Calculated properties

r²SCAN+SOC gives nickel at the aluminum position in rhombohedral lanthanum aluminate (R-3c) (Ni doping level: 25%) a net magnetic moment of the simulation cell (spin only) of 1.001 Bohr magnetons, a maximum site-projected spin moment of 0.969 Bohr magnetons and a magnitude of the largest atomic orbital magnetic moment of 0.038 Bohr magnetons. r²SCAN predicts that nitrogen at the oxygen position (3-fold site) in rhombohedral AsNaNiO4 (R-3) (on 1 of 24 sublattice sites) has a net magnetic moment of the simulation cell (spin only) of 11 Bohr magnetons and a maximum site-projected spin moment of 1.687 Bohr magnetons.